DFT results

According to mBEEF, Sc3Ga in Pm-3m has an E_f of -0.30 eV/atom.
According to DFT-r2SCAN, Y3Ni2Au in P4/mmm has an E_f of -0.52 eV/atom.
At the MACE-MPA-0 (machine-learned potential) level, YZrIr2Al in I-4m2 shows an E_f of -0.84 eV/atom.
At the DFT-r2SCAN level, iron(II) pyrophosphate (Fe2P2O7) in C2/m (remark: doubtful: the run may have ended in a false, metastable or unconverged electronic or spin state) shows an E_f of -2.02 eV/atom.
According to PET-OMat-S (machine-learned potential), Sn3Ge2Si7 in Cm has an E_f of 0.12 eV/atom.
At the DFT-PBEsol level, Mn2SnS4 in Cmmm shows an E_f of -0.48 eV/atom.
At the DFT-PBEsol level, MgTlO6I in P312 shows an E_f of -1.05 eV/atom.
According to PET-MAD-S 1.6 (machine-learned potential), HfTiSi2 in Pmn21 has an E_f of -0.82 eV/atom.